Computed values

compound, space group, case, theory, surface formation energy [J m-2]
SrLa2Te4 (strontium lanthanum telluride), "I-42d, No. 122", (100) facet, r2SCAN, 0.5
VRu3, Pm-3m, (211) surface, r2SCAN, 2.8
Zr-Fe-Co-Al compound Zr3FeCo8Al4, "Pm-3m, No. 221", (210) facet, r2SCAN, 2.5
TiMoCo2Ge2 (titanium molybdenum cobalt germanide), "I-42d, No. 122", "(101) facet, without spin polarization", r2SCAN+rVV10, 3.0
Th2BC (111), "Cmcm, No. 63", -, r2SCAN, 0.9
Y2ThFeC3 (yttrium thorium iron carbide), "P4/mmm, No. 123", (001) facet, r2SCAN, 1.0
Nb-W-Fe compound NbWFe4, "P6_3mc, No. 186", (10-13) facet, r2SCAN, 2.8
Ba2LaNb5O15, P4/mbm, (100) surface, r2SCAN, 1.0